| formula | symmetry | functional | result |
|---|---|---|---|
| Nb4Au | Fmmm | DFT (r2SCAN) | compression modulus 177 GPa |
| K2Na2Nd4Nb2O13 | C2/c | DFT (r2SCAN) | hole eff. mass (b direction) 1.5 m_0; effective mass of holes in the c direction 14 m_0 |